crystal, symmetry, system, theory, remark, net magnetization [μB per atom]
rhombohedral Li3FeF6 (lithium hexafluoroferrate), "R-3, No. 148", -, DFT (r2SCAN), -, 0.50
tetragonal Fe3Ni5Zn2, "P4/mmm, No. 123", (001)-plane biaxial strain: +0.75%, DFT (PBE), -, 1.02
Sr2CuTeO6, I4/mmm, on the lattice of Ba2CuTeO6, r2SCAN+rVV10, -, 0.10
VCl3, R-3, -, PBE0, not the ground state, 0.03